Computed values

Calculations on Np3S5 in Pnma, orthorhombic with r²SCAN shifted to the HSE06 gap yield a computed onset energy in excess of the band gap Eg of 0.02 eV, a photon energy hν at the 10 per micron onset of direct absorption of 1.55 eV, a direct absorption coefficient at 589 nm of 16 per μm and an ideal solar cell efficiency η (thickness L = 0.5 μm, direct absorption) of 32.0 %.
With r²SCAN+U, we obtain for Co2Li3Ni2O8 in P-1, triclinic a me* (DOS) of 6.2 m_0, an effective density of states for electrons at T = 300 K of 3.8e+20 cm⁻³, a ΔE to next CB (same spin) of 0.02 eV, a separation between Ec↑ and Ec↓ of 0.30 eV, an effective mass (holes) of 1.4 m_0 and a DOS effective mass m*_DOS (holes) of 1.0 m_0.
Calculations on CoNiZr6 in I4/mmm, tetragonal with r2SCAN yield an interband part of Im ε(ω) at a photon energy of 0.5 eV of 105, an interband part of Im ε(ω) at a photon energy of 0.75 eV of 76, an interband part of Im ε(ω) at a photon energy of 1 eV of 51, an interband part of Im ε(ω) at a photon energy of 1.25 eV of 38, an interband part of Im ε(ω) at a photon energy of 1.5 eV of 32 and an interband part of Im ε(ω) at a photon energy of 2 eV of 22.
Calculations on In2PdPtSr in P4/nmm, tetragonal with r2SCAN yield a R at λ = 450 nm of 47 %, a R at λ = 550 nm of 65 %, a R at λ = 633 nm of 66 % and a R at λ = 650 nm of 66 %.
With HSE06, we obtain for Sr4SbBr5 in Immm a computed energy gap of 2.1 eV.
Calculations on spinel Co2FeS4 with r2SCAN yield a magnetization M of 0.0 μB per atom.
With r²SCAN+rVV10 shifted to the HSE06 gap, we obtain for H2O5Si2 in C2, monoclinic a n∞ of 1.46, an optical dielectric constant of 2.14, a refractive index at 589 nm of 1.47, a zero-frequency electronic birefringence Δn(0) of 0.019, a double refraction for 589 nm light of 0.019 and a reciprocal dispersive power of 91.
With r²SCAN+U, we obtain for columbite CoNb2O6 an average cobalt spin moment with its induced spin polarisation included of 3 μ_B.
Calculations on CsPuS4V in P2_1/m, monoclinic with HSE06 yield a computed energy gap of 1.4 eV.
Calculations on Ag2AuSr3 in Cmmm, orthorhombic with r2SCAN yield a computed Eg (with SOC) of 0.00 eV.
Calculations on Al2CuNiPt2Ti2 in P-4m2, tetragonal with r2SCAN yield an intraband plasma frequency of 2.64 eV, a √⟨v_F²⟩ of 2.63 ×10⁵ m/s, a product of electrical resistivity ρ and carrier mean free path λ of 19.6 ×10⁻¹⁶ Ω m², a minimum plasma energy ħω_p of 1.83 eV, a ħω_p (max) of 2.97 eV and an electrical resistivity times electron mean free path (ρ·λ) for transport along the best axis of 16.0 ×10⁻¹⁶ Ω m².
Calculations on Pd3PtSb4Sr2 in P-4m2, tetragonal with r2SCAN yield a minimum Pd–Sb interatomic distance of 2.64 angstrom, a minimum Pt–Sb interatomic distance of 2.70 angstrom and a minimum Sr–Pd interatomic distance of 3.48 angstrom.
Calculations on Ba2SiTe5 in Pnma with r²SCAN+rVV10 yield a ΔHf of -1.1 eV atom⁻¹.
Calculations on K3S3SbSe in R3c, rhombohedral with r²SCAN+rVV10 yield an E_hull of 0.0 meV per atom, an E_coh per atom of 3.25 eV atom⁻¹, a D_calc of 2.95 g/cm³ and a spin-orbit-corrected formation energy per atom of -1.063 eV atom⁻¹.
Calculations on Sr4Ag in Pm-3m with r2SCAN yield an interband part of Im ε(ω) at a photon energy of 3 eV of 2.3 and an interband part of Im ε(ω) at a photon energy of 5 eV of 1.3.
Calculations on CsU2(PO4)3 in P21/c with r²SCAN+U yield an average QTAIM charge of Cs of 0.92 e, an average QTAIM charge of U of 2.80 e, an average QTAIM charge of P of 3.89 e and an average QTAIM charge of O of -1.52 e.
With r2SCAN, we obtain for Al4Au3Sr in P4/mmm, tetragonal an average Bader volume per Sr atom of 18.7 Å³, an average Bader volume per Au atom of 35.7 Å³ and an average Bader volume per Al atom of 8.8 Å³.
With r²SCAN+rVV10, we obtain for FeNi2Te3 in P2_1/m, monoclinic a magnetization M of 0.5 μB per atom.
Calculations on MgNbGe in P4/nmm with r2SCAN yield an average Bader volume per Mg atom of 6.5 Å³, an average Bader volume per Nb atom of 18.1 Å³ and an average Bader volume per Ge atom of 31.4 Å³.
With r²SCAN+rVV10, we obtain for Br6Cs2MgTl2 in C2/m, monoclinic a splitting of the top two valence bands of 0.33 eV.
Calculations on CaCl4K2 in Pbam, orthorhombic with r²SCAN+rVV10 yield a magnitude of CQ(Ca) of 1.90 MHz and a highest nuclear quadrupole resonance frequency of calcium of 0.370 MHz.
With r2SCAN, we obtain for AgFeGa2Rh4 in P4/mmm, tetragonal an intraband plasma frequency of 4.54 eV, a √⟨v_F²⟩ of 5.74 ×10⁵ m/s, a product of electrical resistivity ρ and carrier mean free path λ of 16.4 ×10⁻¹⁶ Ω m², a minimum plasma energy ħω_p of 4.23 eV, a ħω_p (max) of 4.70 eV and an electrical resistivity times electron mean free path (ρ·λ) for transport along the best axis of 15.6 ×10⁻¹⁶ Ω m².
Calculations on MnFe2I6Br2 in P-3 with HSE06 yield a computed energy gap of 2.0 eV.
With r²SCAN+U, we obtain for BiIrMnO6 in P4_2nm, tetragonal a computed Eg (with SOC) of 0.00 eV.
Calculations on LaMnCo2 in R-3m with r2SCAN yield a density of electronic states at εF of 1.20 per eV per atom.
Calculations on AuCoIr2La6 in R3, rhombohedral with r2SCAN yield a minimum La–Co interatomic distance of 2.78 angstrom, a minimum La–Ir interatomic distance of 2.91 angstrom and a minimum La–Au interatomic distance of 3.09 angstrom.
With r2SCAN, we obtain for Au6Y2Zr in C2/m, monoclinic an average QTAIM charge of Y of 1.80 e, an average QTAIM charge of Zr of 1.80 e and an average QTAIM charge of Au of -0.90 e.
With r2SCAN, we obtain for Ni6CuAl in P4/mmm an intraband plasma frequency of 4.95 eV, a √⟨v_F²⟩ of 3.86 ×10⁵ m/s, a product of electrical resistivity ρ and carrier mean free path λ of 9.21 ×10⁻¹⁶ Ω m², a minimum plasma energy ħω_p of 4.74 eV, a ħω_p (max) of 5.05 eV and an electrical resistivity times electron mean free path (ρ·λ) for transport along the best axis of 9.14 ×10⁻¹⁶ Ω m².
Calculations on Ge2Zr in Fddd, orthorhombic with r2SCAN yield an average Bader volume per Zr atom of 14.6 Å³ and an average Bader volume per Ge atom of 19.8 Å³.
With r²SCAN + SOC, we obtain for IrMnRh2 in I4/mmm, tetragonal a magnetic anisotropy constant K of -4.30 MJ/m³ and an E_MAE of -1.5 meV per magnetic atom.
With r2SCAN, we obtain for CaInLaZn in F-43m, cubic an average volume per atom of 28 Å³/atom.
With r²SCAN+rVV10 shifted to the HSE06 gap, we obtain for C2H10Br2N4OS2 in P2/c, monoclinic a refractive index n in the crystallographic c direction at λ = 589 nm of 1.73, a refractive index n along [010] at λ = 589 nm of 1.74 and a RI (589 nm, ⊥ bc plane) of 1.93.